Q: What does HSE06 give for interstitial Si near the interface of Si4O5N2 on Si(001) (Δz = 1.6 Å into Si from interface 1, 5 Si bonded in the +2 state, 4 Si in the -1 state) (remark: one site in one model; one charge is only metastable; the defect moves or rebonds away from this site; this method missed its lab check)?
A: The vertical charge transition level above the Si VBM (charge -1 → 0) is 1.27 eV, the E_relax after vertical transition (-1 → 0) is 0.17 eV and the mass-weighted displacement ΔQ between charge states 0 and -1 is 2.7 amu^½ Å.

Q: What does HSE06 give for a Si vacancy near the interface of nitrided SiO2 on Si(110) (d = 2.7 Å into Si from interface 1, 4 bonded Si neighbours) (remark: one site in one model; a nearby site is lower; a lower state of another sort isn't counted; the defect moves or rebonds away from this site; includes a wider rearrangement of the stack; its rebonding leaves an atom further out short of a bond; not converged with the cell's size; this method missed its lab check; includes rebonding)?
A: The vertical charge transition level above the Si VBM (charge +1 → 0) is 0.88 eV, the E_relax after vertical transition (+1 → 0) is 0.55 eV, the vertical charge transition level above the Si VBM (charge 0 → +1) is 0.06 eV, the E_relax after vertical transition (0 → +1) is 0.26 eV and the mass-weighted displacement ΔQ between charge states +1 and 0 is 4.1 amu^½ Å.

Q: What does HSE06 give for an O vacancy near the interface of a Hf0.5Zr0.5O2 and SiO2 bilayer on Si(001), Hf0.5Zr0.5O2 outermost (0.2 Å into the Si from interface 4, the lower (001) face of Si against SiO2, at a site bonded to 2 Si) (remark: one site in one model; one charge is only metastable; this method missed its lab check; includes rebonding)?
A: The vertical charge transition level above the Si VBM (charge -1 → 0) is 0.21 eV, the E_relax after vertical transition (-1 → 0) is 2.42 eV and the mass-weighted displacement ΔQ between charge states 0 and -1 is 11.3 amu^½ Å.